Computed values

| Compound | Space group | System | Functional | Remark | Result |
|---|---|---|---|---|---|
| Cs2KBiBr6 | P21/c | - | r2SCAN+rVV10 | - | energy of formation -1.59 eV per atom |
| Cu2CdGeO4 | C222 | element: Cu | r2SCAN, harmonic | relaxed again to a b axis 10% shorter than its try's | lowest optical phonon at Γ (negative if imaginary) by r2SCAN 48 cm⁻¹; highest phonon at Γ without the LO shift by r2SCAN 785 cm⁻¹; lowest phonon among the waves that double the cell (negative if imaginary) by r2SCAN 22 cm⁻¹; most imaginary phonon (negative, or 0 if there is none) by r2SCAN 0 cm⁻¹; top of the phonon spectrum by r2SCAN 821 cm⁻¹; mean phonon frequency by r2SCAN 324 cm⁻¹ |
| CaCu4P2 | R-3m | - | r2SCAN+rVV10 | - | density 5.81 g/cm³; cohesive energy 4.17 eV/atom; states at Fermi level 0.192 per eV per atom |
| Ag2TaVO6 | Pmc21 | - | DFT (r2SCAN) | - | net moment 0.00 μB per atom |
| ZrNb2B2 | P4/mbm | - | DFT (r2SCAN) | - | net moment 0.00 μB per atom |
| Li4P2Sr | R-3m, no. 166 | - | hybrid DFT (HSE06) | - | volume 17.6 Å³ per atom |
| AgAlGeSe4 | I-4, no. 82 | - | hybrid DFT (HSE06) | - | calculated least direct gap 2.60 eV |
| BaIr2N2Th | P-4m2, no. 115 | - | DFT (r2SCAN) | - | volume 19.3 Å³ per atom |
| K3Au3Sb2 | R-3m | - | r2SCAN+rVV10 | - | density 6.71 g/cm³; cohesive energy 2.98 eV/atom |
| F8Hg3MoO2Ti | P1, no. 1 | - | r2SCAN with independent particles and HSE06's gap | - | electronic permittivity by independent particles 3.84; Abbe number 8.8; spread of the onset of absorption between polarisations 0.09 eV; absorption coefficient at 589 nm 0.00 per μm |
| BeGeTh | P63/mmc, no. 194 | - | DFT (r2SCAN) | - | phonon-limited resistivity at 300 K along the best direction in r2SCAN 12.52 μΩ cm; ratio of the highest to the lowest resistivity by direction in r2SCAN 1.31; phonon-limited resistivity at 77 K by Ziman's formula in r2SCAN 1.80 μΩ cm; rise of the phonon-limited resistivity with temperature at 300 K in r2SCAN 0.39 % per K; Drude lifetime of the electrons at 300 K 36.4 fs; plasma energy in r2SCAN 3.15 eV |
| BiThN | P4/nmm | wavelength: 1064, thickness: 10 | r2SCAN, for the best-conducting or the mean polarisation | - | energy of the lowest plasmon for the best-conducting or the mean polarisation 1.58 eV |
| BrGe2I7Li4 | Pm, no. 6 | - | hybrid DFT (HSE06) | - | calculated band gap 1.84 eV |
| B2 RuSc | Pm-3m, no. 221 | - | r2SCAN, from the Fermi surface | - | mean plasma frequency 7.64 eV |
| BCuO2 | Cc, no. 9 | - | HSE06, of the electrons alone, at long wavelengths | - | birefringence 0.135; refractive index 1.735 |
| Cu2WSe4 | I-42m | - | DFT (r2SCAN) | - | mean electron mass 1.88 electron masses |
| Pd5HgP | P4/mmm | - | DFT-PBEsol | - | phonon-limited resistivity at 300 K along the best direction 10.37 μΩ cm; ratio of the highest to the lowest resistivity by direction 1.03; phonon-limited resistivity at 77 K by Ziman's formula 1.82 μΩ cm; rise of the phonon-limited resistivity with temperature at 300 K 0.36 % per K; Drude lifetime of the electrons at 300 K 20.3 fs; plasma energy in PBEsol 4.80 eV |
| H3Rh3Sc | R3m, no. 160 | - | DFT (r2SCAN) | - | energy of formation -0.48 eV per atom |
| Cl2OSc2 | P-3m1, no. 164 | - | r2SCAN+rVV10 | - | energy of formation -2.64 eV per atom |
| LiBC (lithium borocarbide) | P63/mmc, no. 194 | - | r2SCAN+rVV10 | - | energy above competing phases -91 meV/atom |
| AlCdF5 | Immm, no. 71 | - | hybrid DFT (HSE06) | - | calculated least direct gap 7.34 eV |
| TaTe2 (tantalum ditelluride) | R3m, no. 160 | - | r2SCAN+rVV10 | - | largest atomic moment 0.46 μB; magnetisation 0.00 T; lead of parallel spins over the best other order -13.4 meV per magnetic atom |
| CuN4NaTa2 | P-3m1, no. 164 | - | DFT (r2SCAN) | - | density 8.64 g/cm³; energy above competing phases 75 meV/atom; cohesive energy 5.91 eV/atom |
| B2NaS6Tl | P1, no. 1 | - | r2SCAN+rVV10 | - | density 3.51 g/cm³; energy above competing phases 18 meV/atom; cohesive energy 4.04 eV/atom |
| RhSeCl | C2/m | - | hybrid DFT (HSE06) | - | calculated least direct gap 1.97 eV |
| F6Li3Mo | R32, no. 155 | - | r2SCAN+U | - | density 3.56 g/cm³; energy above competing phases 109 meV/atom |
| Cu2HgI4 (copper mercury iodide) | P-4m2, no. 115 | - | r2SCAN with spin-orbit coupling | - | overall share of the conduction edge's spins on one axis in r2SCAN 50 %; valley splitting of the valence edge in r2SCAN 0.000 meV |
| N2Pb2TiZr3 | P3m1, no. 156 | - | isotropic Eliashberg theory in PBEsol | - | superconducting temperature by isotropic Eliashberg theory 0.3 K |
| Cl6GeSn2 | P21/c, no. 14 | - | r2SCAN+rVV10 | - | net moment 0.00 μB per atom |
| PtSnTe | Pca21, no. 29 | - | hybrid DFT (HSE06) | - | calculated least direct gap 0.38 eV |
| LiBa2Bi3 | I4mm | - | DFT-PBE | - | net moment 0.00 μB per atom |
| Sr2Mg7As6 | R-3 | - | the Wannier-Mott model (on r2SCAN's masses and permittivity) | - | binding energy of the exciton by the Wannier-Mott model 0.023 eV; radius of the exciton by the Wannier-Mott model 40.0 Å |